Calculated properties

breaking of the Si-O bond in a cluster model of SiGe oxide, SiF$_{3}$-OGe(OH)$_{3}$, on reaction with H$_{3}$PO$_{4}$ in the aqueous phase, 3 additional explicit H₂O, etchant at 1 mol L⁻¹, associative reaction path
functional: ωB97M-V/C-PCM//B3LYP-D4
remark: this method missed its lab check
ΔG(separated reactants → reactant complex) at 25 °C: 14.2 kJ/mol
Gibbs free energy at 25 °C of adduct intermediate Int1 referenced to the infinitely separated reactants: 15.4 kJ/mol
Gibbs free energy of TS2 (Si–O bond formation) relative to the separated reactants at 25 °C: 27.8 kJ/mol
Gibbs free energy change from the separated reactants to the second intermediate, an adduct, at 25 °C: 14.1 kJ/mol
relative Gibbs energy of the third transition state (hydrogen transfer, 25 °C, separated reactants = 0): 34.9 kJ/mol
G(INT3, adduct) − G(separated reactants) at 25 °C: 24.3 kJ/mol

the aqueous cleavage of the Si-Si bond of Si(OH)-Si across the dimer of a nine-atom cage cut from Si(100) and capped with H (a cluster model of silicon) by HF2⁻, 3 further explicit waters, etchant at 1 mol/L, associative path
functional: r2SCAN-D4/SMD//B3LYP-D4
remark: this method missed its lab check
ΔG(separated reactants → reactant complex) at 25 °C: 8.9 kJ/mol
free energy of activation from the separated reactants to the first transition state at 25 °C (Si–F bond formation with 2 hydrogen transfers): 42.5 kJ/mol
Gibbs free energy at 25 °C of adduct intermediate Int1 referenced to the infinitely separated reactants: 29.5 kJ/mol
ΔG(TS2, Si–Si cleavage) vs. separated reactants at 25 °C: 40.0 kJ/mol
relative free energy of the bond-cleaved second intermediate bearing a new group on its center (25 °C, sum of isolated reactants set to zero): 23.8 kJ/mol
relative Gibbs energy of the third transition state (hydrogen transfer, 25 °C, separated reactants = 0): 26.2 kJ/mol

[Al(OH)$_{3}$-OSi(OH)$_{3}$]⁻ + OH⁻ reaction (Al–O bond cleavage, aqueous, cluster model of Al silicate), 3 more waters included explicitly, 1 mol dm⁻³ etchant, proceeds by hydrolysis
functional: ωB97M-V/SMD//B3LYP-D4
remark: this method missed its lab check; continuum solvation is poor at so high a charge; includes the metal's uptake of water; the metal may hold too few waters; forms with a further bridge, which can be much lower, were left out
ΔG(separated reactants → reactant complex) at 25 °C: -1.7 kJ/mol
relative Gibbs free energy of the Al–O cleavage TS at 25 °C (separated reactants = 0): 37.3 kJ/mol
relative Gibbs energy of the post-reaction complex (25 °C, separated reactants as zero): 17.2 kJ/mol

cleavage of the Si–O bond by aqueous F⁻ in the Si(OH)F$_{2}$-OSiH$_{3}$ cluster model of SiO$_{2}$, 1 further explicit water, etchant at 1 mol/L, associative path
functional: DLPNO-CCSD(T)/CBS//B3LYP-D4 plus ωB97M-V/SMD solvation
remark: this method missed its lab check; with so few waters the separated reactants lie too high, so the etchant seems too reactive
ΔG(separated reactants → reactant complex) at 25 °C: -23.9 kJ/mol
Gibbs free energy change at 25 °C from the separated reactants to transition state 1 (Si-F bond-forming step): -7.0 kJ/mol
Gibbs energy of the addition intermediate at 25 °C measured from the isolated reactants: -56.5 kJ/mol
ΔG‡ of the second TS (Si–O scission with H transfer, 25 °C) measured from the separated reactants: 22.5 kJ/mol
relative Gibbs energy of the post-reaction complex (25 °C, separated reactants as zero): -46.6 kJ/mol

HF$_{2}$⁻-induced Si–H bond rupture in SiH(SiH$_{3}$)$_{2}$-H (a molecular model of silicon) in aqueous media, 1 further explicit water, etchant at 1 mol/L, associative path
functional: PBE0-D3(BJ)/SMD//B3LYP-D4
remark: this method missed its lab check; with so few waters the separated reactants lie too high, so the etchant seems too reactive
ΔG(separated reactants → reactant complex) at 25 °C: 35.9 kJ/mol
Gibbs free energy change at 25 °C from the separated reactants to transition state 1 (Si-F bond-forming step): 70.6 kJ/mol
Gibbs energy of the addition intermediate at 25 °C measured from the isolated reactants: 66.2 kJ/mol
Gibbs energy of the second transition state relative to the separated reactants (Si-F forms, Si-H breaks and H transfer, 25 °C): 89.8 kJ/mol
relative Gibbs energy of the post-reaction complex (25 °C, separated reactants as zero): -26.5 kJ/mol

aqueous cleavage of the Si-N bond of Si(OSi(OH)3)(OH)2-NHSiH3 (a cluster model of nitride with silica on it) by HF with H3O⁺, 3 extra explicit H2O, [preassociated etchant] = 1 M, associative mechanism
functional: r2SCAN-D4/SMD//B3LYP-D4
remark: this method missed its lab check
ΔG(separated reactants → reactant complex) at 25 °C: 10.9 kJ/mol
Gibbs free energy change at 25 °C from the separated reactants to transition state 1 (Si-F bond-forming step): 22.8 kJ/mol
Gibbs energy of the addition intermediate at 25 °C measured from the isolated reactants: -21.4 kJ/mol
G(TS2) − G(separated reactants) for the Si–N bond-breaking step at 25 °C: -6.1 kJ/mol
relative Gibbs energy of the post-reaction complex (25 °C, separated reactants as zero): -73.5 kJ/mol

Si-Ge bond breaking by OH⁻(aq) in SiGe modeled as a Si(SiH$_{3}$)$_{2}$(OH)-GeH$_{3}$ cluster, 3 extra explicit H2O, [etchant] = 1 M, direct route, no adduct
functional: ωB97M-V/C-PCM//B3LYP-D4
remark: this method missed its lab check
ΔG(separated reactants → reactant complex) at 25 °C: -20.2 kJ/mol
Gibbs energy at 25 °C of transition state 1 (Si–O formation with Si–Ge scission) with respect to the infinitely separated reactants: 32.1 kJ/mol
free energy at 25 °C of the bond-cleaved intermediate with a new group on the centre, relative to the isolated reactants: -32.1 kJ/mol
ΔG(separated reactants → TS2) at 25 °C (H transfer): -12.1 kJ/mol
relative Gibbs energy of the post-reaction complex (25 °C, separated reactants as zero): -82.1 kJ/mol

aqueous cleavage of the Si-O bond of Si(CH3)3-OSi(OH)3 (a cluster model of a silylated oxide or low-k film) by HO2⁻ (keeping its O-O bond), 3 additional explicit H₂O, etchant at 1 mol L⁻¹, associative reaction path
functional: PBE0-D3(BJ)/SMD//B3LYP-D4
remark: this method missed its lab check
ΔG(separated reactants → reactant complex) at 25 °C: -18.8 kJ/mol
Gibbs energy of the addition intermediate at 25 °C measured from the isolated reactants: 59.9 kJ/mol
G(TS2) − G(separated reactants) for the Si–O bond-breaking step at 25 °C: 68.4 kJ/mol
relative Gibbs energy of the post-reaction complex (25 °C, separated reactants as zero): 3.0 kJ/mol

the aqueous cleavage of the Si-N bond of Si(NH2)3-NH2 (a cluster model of silicon nitride) by acid hydrolysis with H3O⁺, 3 further explicit waters, etchant at 1 mol/L, associative path
functional: ωB97M-V/SMD//B3LYP-D4
remark: this method missed its lab check
ΔG(separated reactants → reactant complex) at 25 °C: -26.4 kJ/mol
Gibbs free energy change at 25 °C from the separated reactants to transition state 1 (Si-O bond-forming step): -3.5 kJ/mol
Gibbs free energy at 25 °C of adduct intermediate Int1 referenced to the infinitely separated reactants: -17.5 kJ/mol
free energy at 25 °C of the second activated complex (3 hydrogen transfers) relative to the sum of the individual reactant free energies: -4.8 kJ/mol
Gibbs free energy change from the separated reactants to the second intermediate, an adduct, at 25 °C: -91.0 kJ/mol
free energy of the third transition state (Si-N bond breaking) with respect to the isolated reactants at 25 °C: -52.1 kJ/mol

the aqueous cleavage of the Si-Si bond of Si(OSiH3)2(SiH3)-SiH3 (a cluster model of silicon under its native oxide) by OH⁻, 3 further explicit waters, etchant at 1 mol/L, associative path
functional: ωB97M-V/SMD//B3LYP-D4
remark: this method missed its lab check
ΔG(separated reactants → reactant complex) at 25 °C: 36.1 kJ/mol
Gibbs free energy at 25 °C of adduct intermediate Int1 referenced to the infinitely separated reactants: -1.8 kJ/mol
ΔG(TS2, Si–Si cleavage) vs. separated reactants at 25 °C: 4.7 kJ/mol
relative free energy of the bond-cleaved second intermediate bearing a new group on its center (25 °C, sum of isolated reactants set to zero): -18.6 kJ/mol
relative Gibbs energy of the third transition state (hydrogen transfer, 25 °C, separated reactants = 0): -17.3 kJ/mol
relative Gibbs energy of the post-reaction complex (25 °C, separated reactants as zero): -136.1 kJ/mol

aqueous cleavage of the Si-Si bond of SiH-Si across the dimer of a nine-atom cage cut from Si(100) and capped with H (a cluster model of silicon) by water, direct reaction in pure water with 3 more waters included explicitly, no intermediate adduct
functional: PBE0-D3(BJ)/SMD//B3LYP-D4
remark: this method missed its lab check
ΔG(separated reactants → reactant complex) at 25 °C: 19.8 kJ/mol
G(TS1) − G(separated reactants) for Si–O formation, Si–Si cleavage and H transfer at 25 °C: 92.0 kJ/mol
free energy at 25 °C of the bond-cleaved intermediate with a new group on the centre, relative to the isolated reactants: 87.3 kJ/mol
free energy at 25 °C of the second activated complex (2 hydrogen transfers) relative to the sum of the individual reactant free energies: 85.8 kJ/mol
relative Gibbs energy of the post-reaction complex (25 °C, separated reactants as zero): -15.9 kJ/mol

the aqueous cleavage of the Si-O bond of Si(OH)3-OCH3 (a cluster model of deposited SiO2) by HF2⁻, 3 further explicit waters, etchant at 1 mol/L, associative path
functional: r2SCAN-D4/SMD//B3LYP-D4
remark: this method missed its lab check
ΔG(separated reactants → reactant complex) at 25 °C: -2.7 kJ/mol
activation free energy ΔG‡ from the isolated reactants to TS1 at 25 °C (H transfer with formation of the Si-F bond): 37.3 kJ/mol
Gibbs free energy at 25 °C of adduct intermediate Int1 referenced to the infinitely separated reactants: 15.5 kJ/mol
ΔG(separated reactants → TS2) at 25 °C (H transfer): 38.0 kJ/mol
Gibbs free energy change from the separated reactants to the second intermediate, an adduct, at 25 °C: 10.5 kJ/mol
free energy of the third transition state (Si-O bond breaking) with respect to the isolated reactants at 25 °C: 12.9 kJ/mol

aqueous cleavage of the Si-H bond of Si(OSiH3)3-H (a cluster model of silicon's native oxide) by HF with HCl, 3 extra explicit H2O, [preassociated etchant] = 1 M, associative mechanism
functional: ωB97M-V/SMD//B3LYP-D4
remark: this method missed its lab check
ΔG(separated reactants → reactant complex) at 25 °C: 36.1 kJ/mol
free energy of activation from the separated reactants to the first transition state at 25 °C (Si–F bond formation with 3 hydrogen transfers): 73.0 kJ/mol
Gibbs energy of the addition intermediate at 25 °C measured from the isolated reactants: 44.0 kJ/mol
ΔG(separated reactants → TS2) for Si–H bond cleavage with transfer of H at 25 °C: 85.9 kJ/mol
relative Gibbs energy of the post-reaction complex (25 °C, separated reactants as zero): -78.3 kJ/mol

the aqueous cleavage of the Si-O bond of Si(OSiH3)F2-OSiH3 (a cluster model of SiO2) by HCl, 3 further explicit waters, etchant at 1 mol/L, its parts already together, associative path
functional: ωB97M-V/SMD//B3LYP-D4
remark: this method missed its lab check
ΔG(separated reactants → reactant complex) at 25 °C: 22.9 kJ/mol
Gibbs free energy change at 25 °C from the separated reactants to transition state 1 (Si-O bond-forming step): 59.3 kJ/mol
Gibbs free energy at 25 °C of adduct intermediate Int1 referenced to the infinitely separated reactants: 51.6 kJ/mol
free energy of the second transition state (Si–Cl bond formation and hydrogen transfer) with respect to the isolated reactants at 25 °C: 88.6 kJ/mol
Gibbs free energy change from the separated reactants to the second intermediate, an adduct, at 25 °C: 75.4 kJ/mol
free energy of the third transition state (Si-O bond breaking) with respect to the isolated reactants at 25 °C: 89.6 kJ/mol

the aqueous cleavage of the Si-Si bond of SiH(OH)2-SiH3 (a cluster model of silicon) by HF2⁻, 3 further explicit waters, etchant at 1 mol/L, associative path
functional: ωB97M-V/C-PCM//B3LYP-D4
remark: this method missed its lab check
ΔG(separated reactants → reactant complex) at 25 °C: 10.9 kJ/mol
Gibbs free energy change at 25 °C from the separated reactants to transition state 1 (Si-F bond-forming step): 53.8 kJ/mol
Gibbs free energy at 25 °C of adduct intermediate Int1 referenced to the infinitely separated reactants: 26.2 kJ/mol
ΔG(TS2, Si–Si cleavage) vs. separated reactants at 25 °C: 48.6 kJ/mol
relative free energy of the bond-cleaved second intermediate bearing a new group on its center (25 °C, sum of isolated reactants set to zero): 27.1 kJ/mol
relative Gibbs energy of the third transition state (hydrogen transfer, 25 °C, separated reactants = 0): 33.2 kJ/mol

wet-etch step in which HF and H$_{3}$O⁺ in water jointly break the In-O bond of the In$_{2}$O$_{3}$ cluster model In(OH)$_{2}$(H$_{2}$O)-OIn(OH)$_{2}$(H$_{2}$O), with 3 extra waters treated explicitly, 1 mol L⁻¹ preassembled etchant, metal first coordinates the incoming group
functional: ωB97M-V/C-PCM//B3LYP-D4
remark: this method missed its lab check; includes the metal's uptake of water; the metal may hold too few waters; forms with a further bridge, which can be much lower, were left out
ΔG(separated reactants → reactant complex) at 25 °C: -154.3 kJ/mol
Gibbs free energy change at 25 °C from the separated reactants to transition state 1 (In-F bond-forming step): -103.6 kJ/mol
ΔG(separated reactants → intermediate) at 25 °C, with the bond still intact and a new ligand other than water on the metal: -148.8 kJ/mol
ΔG‡ of the second TS (In–O scission with H transfer, 25 °C) measured from the separated reactants: -84.2 kJ/mol
relative Gibbs energy of the post-reaction complex (25 °C, separated reactants as zero): -93.2 kJ/mol